| compound | space group | functional | computed minimum direct band gap [eV] | directional harmonic mean hole mass ⟨1/mh*⟩⁻¹ [m0] | polycrystalline shear modulus in the Voigt-Reuss-Hill approximation [GPa] | E_VRH [GPa] | Poisson's ratio from the Hill-averaged bulk and shear moduli |
|---|---|---|---|---|---|---|---|
| ScSeF | No. 12 | HSE06+D3(BJ) | 2.567 | 0.656 | 28.94 | 77.69 | 0.342 |